| Formula | Symmetry | Theory | τ_Drude (300 K, r2SCAN, SOC-corrected where applicable) [fs] | Ziman resistivity ρe-ph at T = 77 K [micro-ohm cm] | ωp (r2SCAN + SOC correction, if any) [eV] | d ln ρe-ph/dT at T = 300 K (r2SCAN, SOC-corrected where applicable) [% per K] | Resistivity anisotropy ρ_max/ρ_min (r2SCAN, with any spin-orbit correction) | Phonon-limited resistivity at 300 K along the most conductive direction (r2SCAN, with any spin-orbit correction) [micro-ohm cm] |
|---|---|---|---|---|---|---|---|---|
| TiRh2Be | Fm-3m | r²SCAN | 99.0 | 1.23 | 2.20 | 0.395 | 1.00 | 10.22 |